Computed values

Calculations on B2Al5As5Sb2 [R3m] with PBEsol yield an electron band mass of 0.39 m0. With PBEsol, we obtain for ordered Cd0.75Zn0.25S [Pm] (+1% biaxial strain in the (001) plane) an electron band mass of 0.12 m0.